Calculated properties

a-InGaZnO4 at a low density of 4.75 g/cm³, O atom (bonded to 2 In and 1 Ga; 3.20 Å from the defect) at an O vacancy (charge 0; the missing O was bonded to 1 In and 2 Ga; nearest metals In at 1.6 Å, Ga at 1.6 Å, Ga at 2.5 Å, Ga at 3.3 Å and Ga at 3.6 Å)
functional: DFT-r2SCAN
remark: such values missed their lab check; a learned potential made the glass; includes a lasting rearrangement of the glass
NQCC C_Q for ¹⁷O: 5.41 MHz
electric field gradient asymmetry parameter: 0.28

GaN(10-10)-supported Au_6 cluster (bare support), lowest in energy among the heaped or upright isomers
functional: r²SCAN+rVV10
smallest Au-Au separation within the cluster: 2.54 Å
distance to the nearest surface N atom: 2.07 Å
sum of the Bader charges of the cluster atoms: -0.37 e
cluster-projected net spin moment, Hirshfeld scheme: 0.0 μB
cluster–support adhesion energy, E_adh (gas-phase cluster fixed in the adsorbed geometry as reference, positive for binding): 7.88 eV

bare, unpassivated (110) RuAl, surface Al atom (bonded to 6 Ru and 3 Al, and to Sn of the adsorbate; 0.1 Å below the adsorbate-free surface's top heavy atom; one of 2 alike) beside intact adsorbed Sn(NMe2)4, adsorption density 1.00 nm⁻²
functional: r²SCAN ΔSCF on r²SCAN+rVV10 geometries
remark: its lab check passed, but had no case like this; partly dissociated, with a bond stretched by over 18%; its calibration, in a metal, may not carry over; at best metastable, as a reacted form is lower
binding energy Eb of the aluminum 2p3/2 level with respect to the Fermi energy after calibration to one experimental line: 71.72 eV

wurtzite AlN in P63mc, N on Al's site, charge +3, spin 1/2, about Cs symmetry, nucleus: N with 4 Al at 1.86 to 1.91 Å, 2.9 Å from the atom with the most spin, mean of 2 alike
functional: r²SCAN on HSE06 geometries
remark: in a test radical the isotropic part was over 25% off the all-electron value
isotropic part of the nitrogen-14 hyperfine tensor: 4.45 MHz
¹⁴N dipolar HFCC A_dip (A∥ = A_iso + 2A_dip): 2.60 MHz

Si(100)-(2×1)-H phase with all dimers doubly occupied as H–Si–Si–H, band of the rock of CH3 bonded to N (mixed with the rock of CH3 bonded to C; the lower in wavenumber of 2 such; 5 modes per cell) at the reacting site after the step Si-H* + Hf(NEtMe)4 → Si-Hf(NEtMe)3* + HNEtMe, supercell cross-section 1.2 nm²
functional: DFT-PBEsol
remark: not checked against measurements; the product may have lower forms
integrated IR absorption intensity per cell, polarised along the surface normal: 5.0 km/mol

substitutional N at the O site in a-InGaZnO with In:Ga:Zn = 1:4:1, O site originally coordinated by three Ga atoms at 1.83, 1.92 and 2.15 Å
functional: HISS
remark: a learned potential made the glass; not checked against measurements, and a related check on crystals missed; a single hole may be bound too weakly; one site in one model; includes a lasting rearrangement of the glass
effective electron–electron correlation energy U: -0.27 eV

free-standing (0001) film of 4 cation layers cut from hexagonal (P-3m1) La2O3, planes indexed in a 3.9 × 3.9 × 6.1 Å lattice, (2×2) surface mesh, loading of 5 H2O/53 Å² on each face
functional: r²SCAN+rVV10
remark: not checked against measurements; the film left that phase as it relaxed, and what it became depends on the search; the phase may yet survive in DFT
average bond length d_avg in cation layer 1 from the surface (mean of both sides of the slab): 2.496 Å
average bond length d_avg in cation layer 2 from the surface (mean of both sides of the slab): 2.455 Å

atomic Cu adsorbed on Al-terminated θ-CuAl2(001) precovered with 4.1 CH3 per nm², 1.46 nm² cell
functional: rev-vdW-DF2
remark: this method missed its lab check on clean surfaces; the surface itself rearranges; an adsorbed atom has sunk below the surface
formation energy, Cu(s) reference: -0.09 eV
adsorption energy difference from the bare surface (positive if weaker): -0.49 eV

transition state for conversion of WOF4 and HCl into WOClF3 and HF by homogeneous vapor-phase protonolysis, singlet pathway
functional: ωB97X-D3(BJ)
modulus of the imaginary frequency ω‡: 319 cm^-1
Hirshfeld charge of the first reactant fragment: 0.03 e

Cu(111) with adsorbed SbH3 and no other surface species or termination layer, adsorbed as the whole molecule, 1.14 per square nanometre
functional: r²SCAN+rVV10
remark: at best metastable, as a reacted form is lower in r2SCAN+rVV10
minimum Sb-Cu distance between adsorbate Sb and surface Cu: 2.50 Å
maximum adsorption-induced Sb–H bond length change: -0.007 Å

gas-phase dissociative ionization e⁻ + PCl2(OtBu) → PCl2⁺ + OtBu + 2 e⁻
functional: ωB97M-V//ωB97X-D3(BJ)
remark: not checked against measurements
0 K thermochemical limit for the reaction: 12.22 eV

gas-phase ion-pair formation e⁻ + AlCl(OtBu) → AlCl⁻ + OtBu⁺ (rearranged) + e⁻
functional: ωB97M-V//ωB97X-D3(BJ)
remark: not checked against measurements
0 K thermochemical limit for the reaction: 8.52 eV

adsorbate-free Ru (0001) facet, S atom (in CH3O2S; bonded to 2 O and C, and to Ru of the surface) of reacted MeSO3H (split into CH3O2S (on Ru) and OH (on Ru)), adsorption density 0.99 nm⁻²
functional: r²SCAN ΔSCF on r²SCAN+rVV10 geometries
remark: its lab check passed, but had no case like this; other products may be lower
binding energy Eb of the sulfur 2p3/2 level with respect to the Fermi energy after calibration to one experimental line: 166.25 eV

α-cristobalite SiO2(101) surface with a single-silanol density of 4.9 nm⁻², reaction O-Zr(NMe2)3* + H → O-Zr(NMe2)2* + HNMe2 (ligand's removal by a hydrogen atom; following O-H* + Zr(NMe2)4 → O-Zr(NMe2)3* + HNMe2; the grafted Zr is bonded to one O and one OH of the surface), periodic surface cell, 1.63 nm²
functional: r²SCAN+rVV10
remark: not checked against measurements; other bonds change too
ΔE_rxn from the separated reactants to the separated products: -0.98 eV
reaction energy to the adsorbed product state, referenced to the separated reactants, before desorption: -1.59 eV
desorption energy E_des (gaseous product): 0.62 eV

single Pt adatom on clean InP(110)
functional: r²SCAN+rVV10
d_min(adatom–P) at the saddle point of the lowest-energy hopping path: 2.34 Å
perpendicular height at the transition state for the most favourable hop, referenced to the clean surface's highest atom: 0.26 Å
Bader partial charge at the lowest-barrier hop's transition state: -0.47 e
absolute value of the Hirshfeld-projected spin moment on the adatom, easiest-hop TS: 0.00 μB

amorphous In-Ga-Zn oxide (In:Ga:Zn = 4:1:1), Zn atom (bonded to 4 O; 3.03 Å from the defect) at an O vacancy holding one H (charge -1; as H on metal; the missing O was bonded to 3 In and 1 Ga; nearest metals In at 2.2 Å, In at 2.2 Å, Ga at 2.6 Å, In at 2.9 Å and In at 3.0 Å)
functional: DFT-r2SCAN
remark: not checked against measurements; a learned potential made the glass; metals trap two of the electrons, and in HSE06 such forms are almost never as stable as charge +1; includes a lasting rearrangement of the glass; without the cell's charged background, about 0.2 eV higher per unit of positive charge; with the core hole its sign may differ
Zn 1s XPS binding energy shift (initial-state approximation) referenced to the mean of all Zn sites in the defect-free film: 0.37 eV
initial-state ΔBE(Zn 1s) vs. the same atom without the defect: 0.20 eV